| formula | symmetry | theory | result |
|---|---|---|---|
| tetragonal Cs<sub>5</sub>Au<sub>3</sub>F | I4/mcm | r2SCAN | average QTAIM charge of Cs 0.73 e; average QTAIM charge of Au -0.93 e; average QTAIM charge of F -0.89 e |
| Ba2MgMoO6 | Fm-3m | r2SCAN | band gap pressure coefficient 8.6 meV/GPa; calculated slope of E<sub>g</sub> versus the natural logarithm of volume -1.15 eV; calculated dE_g^dir/d ln V -1.19 eV; hydrostatic bulk modulus 134 GPa |
| monoclinic lead diselenide (PbSe<sub>2</sub>) | C2/m | r2SCAN+rVV10 | formation enthalpy -0.35 eV per atom |
| orthorhombic perovskite GdRhO<sub>3</sub> | - | r2SCAN | VB1–VB2 splitting in the spin channel of the VBM 0.12 eV |
| Sr4CoTaO8 | Cmmm | HSE06 | calculated minimum direct band gap 3.80 eV; calculated E<sub>g</sub> (with SOC) 3.79 eV |
| YNiPdSi2 | I-4m2 | r2SCAN | worst-axis ρ<sub>0λ</sub> 13.4 ×10⁻¹⁶ Ω m² |
| Cu2InSnSe4 | I-42m | r2SCAN+rVV10 | atomic volume 25.1 A^3/atom |
| tetragonal La<sub>2</sub>ScMgO | P4/mmm | r2SCAN | number of electrons in occupied 5d states per La atom 2.5; occupied La 5d band center relative to the Fermi level -1.23 eV; number of electrons in occupied 4f states per La atom 0.1; occupied La 4f band center relative to the Fermi level -1.33 eV; number of electrons in occupied 3d states per Sc atom 1.5; occupied Sc 3d band center relative to the Fermi level -1.99 eV |
| orthorhombic Co<sub>4</sub>RhPt | Cmcm | r2SCAN | saturation magnetization 1.47 T; P(E<sub>F</sub>) -60 % |
| Sc2ZrCu9 | R-3m | r2SCAN | elastic constant C<sub>11</sub> 197 GPa; elastic constant C<sub>12</sub> 106 GPa; elastic constant C<sub>13</sub> 97.1 GPa; elastic constant C<sub>33</sub> 210 GPa; elastic constant C<sub>44</sub> 43.2 GPa; elastic constant C<sub>14</sub> 5.8 GPa |
| tetragonal Pd<sub>5</sub>BiSb | P4/mmm | r2SCAN | calculated band gap 0.00 eV |
| V12Au3Al | Pmmm | r2SCAN | EFG tensor eigenvalue V<sub>zz</sub> for Al 0.47 ×10²¹ V/m²; EFG asymmetry (Al) 0.59; Al NQCC (absolute value) 1.66 MHz; highest nuclear quadrupole resonance frequency of aluminum 0.470 MHz |